{"compound": "substitutional chlorine impurity (Cl_O) in amorphous InGaZnO₄ prepared by melt quenching at 270 K/ps", "method": "DD-PBE0", "remark": "a learned potential made the glass; not checked against measurements", "standard deviation over sites of the Fermi level, counted upwards from the conduction band minimum, at which the ion takes two electrons and parts into a neutral O vacancy and a distant ion (charge +1) [eV]": 0.39}
{"compound": "substitutional F on the O site in amorphous In-Ga-O (In:Ga = 3:1)", "method": "hybrid DFT (HSE06)", "remark": "a learned potential made the glass; not checked against measurements; the sites that gave a value needn't be typical; some of the neutral vacancies are shallow in r2SCAN, and may ionise in a larger cell", "standard deviation over sites of the Fermi level, counted upwards from the conduction band minimum, at which the ion takes two electrons and parts into a neutral O vacancy and a distant ion (charge +1) [eV]": 0.20}
{"compound": "substitutional Cl on the O site in amorphous In-Zn-O (In:Zn = 1:2)", "method": "DFT (r2SCAN)", "remark": "a learned potential made the glass; not checked against measurements; the sites that gave a value needn't be typical; some of the neutral vacancies are shallow in r2SCAN, and may ionise in a larger cell", "standard deviation over sites of the Fermi level, counted upwards from the conduction band minimum, at which the ion takes two electrons and parts into a neutral O vacancy and a distant ion (charge +1) [eV]": 0.21}
{"compound": "Cl on O's site in amorphous In2O3", "method": "DFT (r2SCAN)", "remark": "a learned potential made the glass; not checked against measurements; the sites that gave a value needn't be typical; some of the neutral vacancies are shallow in r2SCAN, and may ionise in a larger cell", "standard deviation over sites of the Fermi level, counted upwards from the conduction band minimum, at which the ion takes two electrons and parts into a neutral O vacancy and a distant ion (charge +1) [eV]": 0.11}
{"compound": "substitutional F on the O site in amorphous Ga-Zn-O (Ga:Zn = 5:1)", "method": "hybrid DFT (HSE06)", "remark": "a learned potential made the glass; not checked against measurements", "standard deviation over sites of the Fermi level, counted upwards from the conduction band minimum, at which the ion takes two electrons and parts into a neutral O vacancy and a distant ion (charge +1) [eV]": 0.30}